Computed values

Compound; Case; Method; Remark; Result
uncovered (110) face of molybdenum; band of the symmetric Mo-C stretch of CH3 bonded to three Mo (one mode per cell) at the reacting site after the step AlMe3 → AlMe2* + Me*, simulation cell of 1.1 nm²; r2SCAN+rVV10; "not checked against measurements; the product may have lower forms"; per-cell infrared absorption intensity for light polarized normal to the surface 0.2 km/mol
dimerized Si(100) slab (2×1 reconstruction, one terminal H per dimer atom); "band of the rock of CH3 bonded to Al (the lower in wavenumber of 2 such; 2 modes per cell) at the reacting site after the step Si-H* + AlMe3 → Si-AlMe2* + CH4, simulation cell of 1.2 nm²"; r2SCAN+rVV10; "not checked against measurements; the product may have lower forms"; per-cell infrared absorption intensity for light polarized normal to the surface 0.5 km/mol
OH-terminated amorphous SiO2 (4.1 OH nm⁻²); band of the C-H stretch of CH bonded to two C and Hf (5 modes per cell) at the reacting site before the step O-H* + (O)2Hf(C5H5)(NMe2)* → (O)3Hf(C5H5)* + HNMe2 (earlier: HfCp(NMe2)3 binds at O-H and loses NMe2 as HNMe2, then the grafted group loses NMe2 as HNMe2 to another O-H), simulation cell of 1.5 nm²; PBEsol; "not checked against measurements; one small patch, and a learned potential made the glass; rough, from few k-points"; IR intensity per cell summed over both in-plane directions 22 km/mol
hydroxylated m-HfO2(-111) surface (OH coverage: 2.3 nm⁻² terminal, 2.3 nm⁻² bridging); "band of the Hf-O stretch of OH bonded to two Hf (the lower in wavenumber of 2 such; one mode per cell) at the reacting site after the step O-H* + HfCl4 → O-HfCl3* + HCl, simulation cell of 1.3 nm²"; PBEsol; "not checked against measurements; the product may have lower forms; less sure, as it couples to atoms that were held"; per-cell infrared absorption intensity for light polarized normal to the surface 2.5 km/mol
OH-terminated amorphous InGaZnO4 (6.9 OH nm⁻²); band of the Ga-O stretch of O bonded to Ga and Si (one mode per cell) at the reacting site before the step O-SiH2(NHtBu)* + H2O → O-SiH2(OH)* + tBuNH2 (earlier: SiH2(NHtBu)2 binds at O-H and loses NHtBu as tBuNH2), simulation cell of 1.2 nm²; PBEsol; "not checked against measurements; one small patch, and a learned potential made the glass; rough, from few k-points"; IR intensity per cell summed over both in-plane directions 53 km/mol
β-Si3N4(0001) with 6.0 NH2 and 6.0 NH per nm²; "band of the skeletal bend at Si bonded to C, N and two O (mixed with the skeletal bend at CH bonded to two C; the 3rd highest in wavenumber of 3 such; one mode per cell) at the reacting site after the step N-H* + SiPh(OMe)3 → N-SiPh(OMe)2* + MeOH, 1.5 nm² cell"; r2SCAN+rVV10; "not checked against measurements; the product may have lower forms; less sure, as it couples to atoms that were held"; per-cell infrared absorption intensity for light polarized normal to the surface 10 km/mol
bare Ir(111); band of the umbrella of CH3 bonded to Ir (one mode per cell) at the reacting site before the step Me* + H* → CH4 (earlier: CH4 dissociates at a bond to H), 1.0 nm² cell; r2SCAN+rVV10; not checked against measurements; per-cell infrared absorption intensity for light polarized normal to the surface 0.0 km/mol
uncovered (0001) face of ruthenium; "band of the rock of CH3 bonded to N (mixed with the antisymmetric N-C stretch of CH3 bonded to N; the 2nd highest in wavenumber of 4 such; 13 modes per cell) at the reacting site after the step Ta(NMe2)5 → Ta(NMe2)4* + NMe2*, simulation cell of 1.0 nm²"; rev-vdW-DF2; "not checked against measurements; the product may have lower forms"; per-cell infrared absorption intensity for light polarized normal to the surface 1.5 km/mol
(2×1)-O on W(110), 0.5 ML, threefold hollow adsorption; "band of the C-H stretch of CH3 bonded to N (the lower in wavenumber of 2 such; one mode per cell) at the reacting site after the step SiMe3(NMe2) → SiMe3* + NMe2*, simulation cell of 1.1 nm²"; rev-vdW-DF2; "not checked against measurements; the product may have lower forms"; per-cell infrared absorption intensity for light polarized normal to the surface 4.2 km/mol
otherwise Cl-covered Ge(001)-2×1; band of the antisymmetric deformation of SiH3 bonded to Ge (2 modes per cell) at the reacting site after the step SiH4(g) → SiH3* + H* (at the two atoms of one dimer (bare Ge and bare Ge)), 2.6 nm² cell; r2SCAN+rVV10; "not checked against measurements; the product may have lower forms"; per-cell infrared absorption intensity for light polarized normal to the surface 2.4 km/mol
hydroxylated α-Al2O3(0001) (15.3 bridging OH/nm²); "band of the bend of OH bonded to two Al (the highest in wavenumber of 3 such; one mode per cell) at the reacting site after the step O-H* + O-MoF5* → (O)2MoF4* + HF (earlier: MoF6 binds at O-H and loses F as HF), simulation cell of 1.4 nm²"; r2SCAN+rVV10; "not checked against measurements; the product may have lower forms"; per-cell infrared absorption intensity for light polarized normal to the surface 0.3 km/mol
uncovered (111) face of rhodium; "band of the symmetric Rh-Al stretch of Al bonded to two C and three Rh (mixed with the motion of the slab's own bonds; one mode per cell) at the reacting site before the step Cl* + AlMe2* → AlMe2Cl (earlier: AlMe2Cl monomer dissociates at its bond to Cl), simulation cell of 1.0 nm²"; r2SCAN+rVV10; not checked against measurements; per-cell infrared absorption intensity for light polarized normal to the surface 3.2 km/mol